DFT results

r2SCAN+rVV10 run on CsKCdI4 (P21/m) finished: n(Cs 5p) per atom summed over filled states = 6.0, barycentre of the filled part of the Cs 5p band referenced to the valence band edge Ev = -7.41 eV, n(K 3p) per atom summed over filled states = 6.0, barycentre of the filled part of the K 3p band referenced to the valence band edge Ev = -12.82 eV, n(Cd 4d) per atom summed over filled states = 10, barycentre of the filled part of the Cd 4d band referenced to the valence band edge Ev = -7.66 eV
r2SCAN run on GeLaSc (I4/mmm) finished: n(Ge 4s) per atom summed over filled states = 1.4, occupied Ge 4s band center relative to the Fermi level = -8.13 eV, n(Ge 4p) per atom summed over filled states = 3.2, occupied Ge 4p band center relative to the Fermi level = -1.93 eV
r2SCAN+rVV10 run on As3Sr (C2/m) finished: n(As 4s) per atom summed over filled states = 1.7, occupied As 4s band center relative to the Fermi level = -11.28 eV, n(As 4p) per atom summed over filled states = 3.7, occupied As 4p band center relative to the Fermi level = -3.53 eV
r2SCAN run on sillenite-type Bi12O20Si finished: n(Bi 6s) per atom summed over filled states = 1.7, barycentre of the filled part of the Bi 6s band referenced to the valence band edge Ev = -8.17 eV, n(Bi 6p) per atom summed over filled states = 1.4, barycentre of the filled part of the Bi 6p band referenced to the valence band edge Ev = -3.42 eV, n(Si 3p) per atom summed over filled states = 0.9, barycentre of the filled part of the Si 3p band referenced to the valence band edge Ev = -3.78 eV
r2SCAN run on BaCu4Sn2 (I4/mcm) finished: n(Sn 5p) per atom summed over filled states = 3.6, occupied Sn 5p band center relative to the Fermi level = -2.81 eV
r2SCAN run on RuRh3 (P4/mmm) finished: n(Ru 4d) per atom summed over filled states = 7.1, occupied Ru 4d band center relative to the Fermi level = -3.17 eV, n(Rh 4d) per atom summed over filled states = 8.1, occupied Rh 4d band center relative to the Fermi level = -3.15 eV
r2SCAN run on YPbSn (Cmcm) finished: n(Y 4d) per atom summed over filled states = 2.1, occupied Y 4d band center relative to the Fermi level = -2.00 eV, n(Pb 6s) per atom summed over filled states = 1.6, occupied Pb 6s band center relative to the Fermi level = -8.42 eV, n(Pb 6p) per atom summed over filled states = 2.5, occupied Pb 6p band center relative to the Fermi level = -2.41 eV
r2SCAN run on O8PbZr3 (I-42m) finished: n(Pb 6s) per atom summed over filled states = 0.9, barycentre of the filled part of the Pb 6s band referenced to the valence band edge Ev = -6.75 eV, n(Pb 6p) per atom summed over filled states = 0.9, barycentre of the filled part of the Pb 6p band referenced to the valence band edge Ev = -3.47 eV, n(Zr 4d) per atom summed over filled states = 1.7, barycentre of the filled part of the Zr 4d band referenced to the valence band edge Ev = -2.87 eV
r2SCAN run on AlBiO3 (P4mm) finished: n(Bi 6s) per atom summed over filled states = 1.8, barycentre of the filled part of the Bi 6s band referenced to the valence band edge Ev = -8.72 eV, n(Bi 6p) per atom summed over filled states = 1.3, barycentre of the filled part of the Bi 6p band referenced to the valence band edge Ev = -4.09 eV, n(Al 3p) per atom summed over filled states = 0.7, barycentre of the filled part of the Al 3p band referenced to the valence band edge Ev = -4.76 eV
r2SCAN run on RbO2H2F (P-421m) finished: n(Rb 4p) per atom summed over filled states = 6.0, barycentre of the filled part of the Rb 4p band referenced to the valence band edge Ev = -8.18 eV, n(O 2p) per atom summed over filled states = 4.5, barycentre of the filled part of the O 2p band referenced to the valence band edge Ev = -3.09 eV, n(H 1s) per atom summed over filled states = 0.3, barycentre of the filled part of the H 1s band referenced to the valence band edge Ev = -6.10 eV
r2SCAN run on TbSnGe (Cmcm) finished: n(Ge 4s) per atom summed over filled states = 1.4, occupied Ge 4s band center relative to the Fermi level = -8.29 eV, n(Ge 4p) per atom summed over filled states = 2.8, occupied Ge 4p band center relative to the Fermi level = -2.56 eV
r2SCAN run on WPd2Pt3 (P2/m) finished: n(W 5d) per atom summed over filled states = 4.8, occupied W 5d band center relative to the Fermi level = -3.52 eV, n(Pd 4d) per atom summed over filled states = 9.2, occupied Pd 4d band center relative to the Fermi level = -2.97 eV, n(Pt 5d) per atom summed over filled states = 8.9, occupied Pt 5d band center relative to the Fermi level = -3.71 eV
r2SCAN+rVV10 run on Ag3Br8MgNa3 (R-3m) finished: n(Ag 4d) per atom summed over filled states = 9.9, barycentre of the filled part of the Ag 4d band referenced to the valence band edge Ev = -1.86 eV, n(Br 4p) per atom summed over filled states = 5.7, barycentre of the filled part of the Br 4p band referenced to the valence band edge Ev = -2.26 eV
r2SCAN run on Cu2ScInO4 (P-3m1) finished: n(Cu 3d) per atom summed over filled states = 9.6, barycentre of the filled part of the Cu 3d band referenced to the valence band edge Ev = -1.22 eV, n(Sc 3d) per atom summed over filled states = 1.2, barycentre of the filled part of the Sc 3d band referenced to the valence band edge Ev = -4.30 eV, n(In 5s) per atom summed over filled states = 0.5, barycentre of the filled part of the In 5s band referenced to the valence band edge Ev = -6.66 eV
r2SCAN+U run on MnInO3 (P63/mmc) finished: n(O 2p) per atom summed over filled states = 5.0, barycentre of the filled part of the O 2p band referenced to the valence band edge Ev = -3.84 eV
r2SCAN+U+rVV10 run on MgNi3F8 (R-3m) finished: n(Ni 3d) per atom summed over filled states = 8.1, barycentre of the filled part of the Ni 3d band referenced to the valence band edge Ev = -1.60 eV, n(F 2p) per atom summed over filled states = 5.7, barycentre of the filled part of the F 2p band referenced to the valence band edge Ev = -3.03 eV